Al3AsGaP2Sb (space group Cm) was studied in LDA, where its excess enthalpy over a mechanical mixture of R3m GaAl3P3Sb and R3m GaAl3As3Sb equals 2.455 meV/atom, its mh* (harmonic average over directions) equals 0.231 m_0 and its maximum phonon frequency at Γ (simulation cell) equals 409.4 1/cm.